Computed values

r²SCAN ΔSCF on r²SCAN+rVV10 geometries predicts that a Cl atom (in Cl3Si; bonded to Si; one of 3 alike) of reacted SiHCl3 (split into Cl3Si (on O) and H (on Si)) on dried a-SiO<sub>2</sub> with strained, exposed Si atoms and 1.4 free OH groups per nm² (surface concentration Γ = 0.69 nm⁻²) (remark: its lab check passed, but had no case like this; one small patch, and a learned potential made the glass; the surface is metastable, as it has a lower form; other products may be lower) has a core-level Cl 2p3/2 binding energy (from the vacuum level of the adsorbate-free surface, calibrated to one measured line) of 206.04 eV.
HSE06 predicts that a Ni<sub>Si</sub> center in 4H-SiC (4H polytype, charge -2, spin 1, on the hexagonal site of Si, about C3v symmetry, nucleus: C with 3 Si at 1.81 Å and 1 Ni at 2.03 Å, 2.03 Å from the atom with the most spin) has a principal ¹³C hyperfine value (smallest in size) of -0.91 MHz, a principal ¹³C hyperfine value (middle in size) of -3.41 MHz, a principal ¹³C hyperfine value (largest in size) of -3.41 MHz and a core-polarization part of the isotropic ¹³C hyperfine coupling of -0.81 MHz.
r2SCAN predicts that a Pd<sub>Nb</sub> center in Nb (#229) (remark: the same calculation in PBEsol missed its lab check) has a relaxation volume of -4.1 Å³, a slope of the formation energy with tensile biaxial strain in the (110) plane of 21 meV/% and a slope of the formation energy with tensile strain under uniaxial stress along [100] of 13 meV/%.
RPBE on r²SCAN+rVV10 geometries predicts that one Ru atom on free-standing monolayer 1H-MoS2 with a vacancy of one Mo and three of its S neighbours (cut from the upper face) (remark: not checked against measurements; assumes that the spin changes freely; leaving the opening costs more; this method shows no barrier at that structure) has a barrier to pass through the sheet from where it lands (from below) of -0.01 eV.
r2SCAN gives an In atom (bonded to 5 O at 2.09 to 2.19 Å) in amorphous 1:1:4 indium-gallium-zinc oxide (sample 4, generated by quenching, no defect introduced) (remark: such values missed their lab check, which had only other elements; a learned potential made the glass) a quadrupole coupling C_Q of ¹¹⁵In of 298 MHz and a field-gradient asymmetry η of 0.30.
r2SCAN gives a Zn atom (bonded to 4 O; 3.48 Å from the defect) at an O vacancy (charge 0; the missing O was bonded to 3 Ga; nearest metals Ga at 1.5 Å, Ga at 1.7 Å, Ga at 2.7 Å, Zn at 3.1 Å and Zn at 3.2 Å) in amorphous oxide of Ga and Zn in the atomic ratio 1:1 (remark: such values missed their lab check; a learned potential made the glass; the sign means little, as η is near 1) a quadrupole coupling C_Q of ⁶⁷Zn of 14.2 MHz and a field-gradient asymmetry η of 0.95.
scalar-relativistic r²SCAN gives a neutral B atom interacting with a neutral Kr atom in vacuum (unrestricted formalism, lowest electronic state obtained) an expectation value of S² (1.5 Å apart) of 0.76, an expectation value of S² (1.6 Å apart) of 0.76, an expectation value of S² (1.8 Å apart) of 0.76, an expectation value of S² (2 Å apart) of 0.76, an expectation value of S² (2.2 Å apart) of 0.76 and an expectation value of S² (2.4 Å apart) of 0.76.
PBEsol ΔSCF on r²SCAN+rVV10 geometries gives an Al atom (in CH3Al; bonded to C, and to 3 Co of the surface) of reacted AlMe3 (split into CH3Al (on Co) and 2 × CH3 (on Co)) on bare Co(0001) (coverage 1.19 per nm²) (remark: its lab check passed, but had no case like this; its calibration, in a metal, may not carry over; other products may be lower) a core-level Al 2p3/2 binding energy (from the Fermi level, calibrated to one measured line) of 72.53 eV.